Computed values

| crystal | symmetry | system | theory | remark | result |
|---|---|---|---|---|---|
| ZnInAlTe4 | I-4 | In-site Zr (Zr_{In}), on 1 of 5 sublattice sites | DFT (PBEsol) | - | total magnetization of the cell 0.989 μ_B; largest on-site spin moment 0.501 μ_B |
| Cd2Zn5S5Se2 | R3m | neutral missing Zn atom (v_{Zn}) (site 1 of 5), 42-atom simulation cell | DFT (r2SCAN) | doubtful: the moment doesn't fit the electron count, so bands are partly filled on this k-mesh | total magnetization of the cell 1 μ_B; largest on-site spin moment 0.144 μ_B |
| CaMg2Ti2O7 | Imm2 | neutral Ti interstitial, 24-atom cell | DFT (r2SCAN) | doubtful: the moment doesn't fit the electron count, so bands are partly filled on this k-mesh | total magnetization of the cell 3.25 μ_B; largest on-site spin moment 0.719 μ_B |
| AgZn2AlSe4 | I-42m | Ni substituting for Al, 1 in 5 | r2SCAN+rVV10 | - | total magnetization of the cell 3 μ_B; largest on-site spin moment 1.477 μ_B |
| Ca6SnO8 | Fm-3m | Ga substituting for Sn, 1 in 4 | DFT (PBEsol) | - | total magnetization of the cell 0.994 μ_B; largest on-site spin moment 0.088 μ_B |
| LaMnF5 | C2/c | Mn-site Fe (Fe_{Mn}), on 1 of 4 sublattice sites | r2SCAN+rVV10 | not the ground state | total magnetization of the cell 19 μ_B; largest on-site spin moment 4.372 μ_B |
| ilmenite-type CaSnO3 | - | Ca-site Pt (Pt_{Ca}), on 1 of 6 sublattice sites | optB86b-vdW | - | total magnetization of the cell 2 μ_B; largest on-site spin moment 1.302 μ_B |
| ilmenite-type ZnTiO3 | R-3 | Zn-site Ni (Ni_{Zn}), on 1 of 8 sublattice sites | DFT (PBEsol) | - | total magnetization of the cell 2 μ_B; largest on-site spin moment 1.520 μ_B |
| RbKZnGe | Amm2 | K-site Sr (Sr_{K}), on 1 of 8 sublattice sites | vdW-DF2 | doubtful | total magnetization of the cell 0.000 μ_B; largest on-site spin moment 0.000 μ_B |
| Sc4InAlN6 | Pmm2 | C substituting for N (site 1 of 6), 1 in 24 | DFT (PBEsol) | doubtful | total magnetization of the cell 0.498 μ_B; largest on-site spin moment 0.141 μ_B |
| Sc2Se2Te | Immm | Te-site Bi (Bi_{Te}), on 1 of 9 sublattice sites | DFT (LDA) | doubtful: the moment doesn't fit the electron count, so bands are partly filled on this k-mesh | total magnetization of the cell 0.721 μ_B; largest on-site spin moment 0.198 μ_B |
| InGaP2 | R-3m | Cd substituting for In, 1 in 8 | DFT (PBEsol) | doubtful: the moment doesn't fit the electron count, so bands are partly filled on this k-mesh | total magnetization of the cell 0.554 μ_B; largest on-site spin moment 0.047 μ_B |
| Li2CaHfF8 | I-4 | neutral interstitial H atom (H_{i}), 24-atom simulation cell | vdW-DF | - | total magnetization of the cell 1 μ_B |
| AgGa2AsSe2 | I-4m2 | Ga-site Sn (Sn_{Ga}), on 1 of 10 sublattice sites | DFT (LDA) | doubtful: the moment doesn't fit the electron count, so bands are partly filled on this k-mesh | total magnetization of the cell 0.623 μ_B; largest on-site spin moment 0.076 μ_B |
| BeAg2SnSe4 | I-4 | Bi substituting for Se, 1 in 16 | DFT (r2SCAN) | - | total magnetization of the cell 1 μ_B; largest on-site spin moment 0.210 μ_B |
| BaCaGeS4 | P2_1/m | S-site Cl (Cl_{S}) (site 1 of 3), on 1 of 16 sublattice sites | LAK | - | total magnetization of the cell 1 μ_B; largest on-site spin moment 0.305 μ_B |
| Mg5Zn3Se8 | Cmm2 | Zn-site Bi (Bi_{Zn}) (site 2 of 2), on 1 of 6 sublattice sites | DFT (PBEsol) | - | total magnetization of the cell 1 μ_B; largest on-site spin moment 0.204 μ_B |
| Ba2SrB2O6 | C2/m | neutral Li interstitial, 33-atom cell | optB88-vdW | doubtful | total magnetization of the cell 0.114 μ_B; largest on-site spin moment 0.024 μ_B |
| BeH2 | I-42d | neutral H vacancy, 48-atom cell | DFT (PBEsol) | - | total magnetization of the cell 1 μ_B; largest on-site spin moment 0.057 μ_B |
| Cu2HgSiS4 | Pmn21 | V substituting for Cu, 1 in 8 | r2SCAN+rVV10 | - | total magnetization of the cell 2.074 μ_B; largest on-site spin moment 2.291 μ_B |
| ZnSiO3 | Ibam | As substituting for Si, 1 in 8 | DFT (r2SCAN) | - | total magnetization of the cell 1 μ_B; largest on-site spin moment 0.208 μ_B |
| Rb2NaAlH6 | Fm-3m | Al-site Sn (Sn_{Al}), on 1 of 4 sublattice sites | r2SCAN+rVV10 | doubtful | total magnetization of the cell 0.481 μ_B; largest on-site spin moment 0.050 μ_B |
| BaTl2Cr2O8 | R-3m | neutral Tl-on-Cr antisite defect (Tl_{Cr}), 26-atom simulation cell | DFT (r2SCAN) | doubtful | total magnetization of the cell 1 μ_B; largest on-site spin moment 0.290 μ_B |
| ZrSiO4 | I4_1/amd | Zr-site Lu (Lu_{Zr}), on 1 of 8 sublattice sites | TASK | doubtful: the moment doesn't fit the electron count, so bands are partly filled on this k-mesh | total magnetization of the cell 0.886 μ_B; largest on-site spin moment 0.049 μ_B |